DFT results

compound; space group; system; theory; remark; formation energy [eV]
triclinic ordered InGa0.5Al0.5O3; P1; neutral antisite Ga on the In sublattice (Ga_{In}) (4-fold site), vs. pure elements, 30 atoms/cell; GGA-PBEsol; doubtful; -1.4
zinc-blende InP; F-43m; neutral In-on-P antisite, 32-atom cell, In-rich; MACE-MPA-0 (machine-learned potential); -; 1.3
monoclinic CdZn2O3; Cm; neutral antisite Zn on the Cd sublattice (Zn_{Cd}) (site 2 of 2), vs. pure elements, 36 atoms/cell; revPBE; doubtful: it includes the strain energy of another functional's geometry; -1.3
tetragonal magnesium oxide; P42/mnm; neutral missing Mg atom (v_{Mg}), Mg-rich environment, 32 atoms per supercell; SevenNet-l3i5+D3(BJ) (machine-learned potential); -; 8.9
orthorhombic Y3Sc4InN8; Pmmm; neutral antisite Y on the Sc sublattice (Y_{Sc}), vs. pure elements, 32 atoms/cell; GGA-PBEsol; -; 0.2
ZrHfS2Se2; P-3m1; neutral H interstitial, 24-atom cell, from the pure elements; PBE+D3(BJ); -; 0.6
monoclinic YLuTa2O8; C2; neutral Ta self-interstitial (Ta_{i}), vs. pure elements, 24 atoms/cell; GGA-PBEsol; -; 4.6
trigonal HfSnS4; P3m1; neutral missing S atom (v_{S}) (site 3 of 4), vs. pure elements, 24 atoms/cell; MACE-MPA-0+D3(BJ) (machine-learned potential); -; 3.8
tetragonal niobium phosphide; I41md; neutral missing Nb atom (v_{Nb}), (001) biaxial strain ε = +1%, 36-atom cell, P-rich limit; GGA-PBE; doubtful: it includes the strain energy of another functional's geometry; 2.3
cubic Hf4C3N; Pm-3m; neutral antisite C on the N sublattice (C_{N}), vs. pure elements, 32 atoms/cell; GGA-PBE; -; 1.7
monoclinic YSc3AlN5; Cm; neutral missing N atom (v_{N}) (next to 4 Sc and 2 Y), vs. pure elements, 50 atoms/cell; GGA-PBEsol; -; 3.5
tetragonal ordered Mg0.5Cd0.5GeAs2; I-4; neutral missing Cd atom (v_{Cd}), vs. pure elements, 32 atoms/cell; GGA-PBEsol; doubtful: it includes the strain energy of another functional's geometry; 2.5
monoclinic ordered MgS0.25Se0.75; Pm; neutral missing S atom (v_{S}), vs. pure elements, 32 atoms/cell; DFT-LDA; doubtful: it includes the strain energy of another functional's geometry; 4.3
tetragonal ordered In0.25Ga0.75Sb; P-4m2; neutral antisite Ga on the In sublattice (Ga_{In}), vs. pure elements, 32 atoms/cell; GGA-PBEsol; -; -0.1
trigonal Al3PAs2; P3m1; neutral antisite As on the P sublattice (As_{P}), vs. pure elements, 24 atoms/cell; GGA-PBEsol; -; 0.2
tetragonal LuNaSSe; I41md; neutral missing S atom (v_{S}), vs. pure elements, 32 atoms/cell; PBE+D3; doubtful: it includes the strain energy of another functional's geometry; 4.9